DFT results

vdW-DF-C09 run on MgLa6Al (No. 123) finished: D(E) averaged from about 0.4 eV below to about 0.4 eV above EF = 1.218 states/eV per atom